| Crystal | Symmetry | Method | Remark | Theoretical E_gap [eV] | expt. |
|---|---|---|---|---|---|
| Ag₃SbTe₃ | Pnma, orthorhombic | HSE06 | - | 1.35 | - |
| Cd₅TeS₄ | I-4m2, tetragonal | HSE06+D3 | - | 1.44 | CdS0.8Te0.2 (alloy): optical gap = 2.0 eV (film, direct allowed transition, Tauc plot) |
| NaYO₂ (sodium yttrium oxide) | C2/c, monoclinic | G0W0 with spin-orbit coupling | - | 6.82 | - |
| Nd₂MoTe₄O₁₄ | P-1, triclinic | HSE06 | 4f levels left out | 4.30 | - |
| Sc₂Cr₂O₇ | C2/m, monoclinic | r2SCAN+U | - | 1.88 | - |
| BaPb₂Cl₆ | P-31m, trigonal | HSE06 | - | 4.58 | - |
| ErPbH | P4/nmm, tetragonal | HSE06 | 4f levels left out | 0.00 | - |
| EuHfF₇ | P2₁/m, monoclinic | HSE06 | - | 5.14 | - |
| BaNdEuNbO₆ | P-1, triclinic | HSE06 | 4f levels left out | 1.68 | - |
| Cd₅Se₄S | P3m1, trigonal | GW (G0W0@HSE06) | - | 2.06 | - |
| PbZrO₄ | P2/c, monoclinic | G0W0 with spin-orbit coupling | - | 3.39 | - |
| BCl₃ (boron trichloride) | P6₃/m, hexagonal | HSE06 | - | 5.92 | - |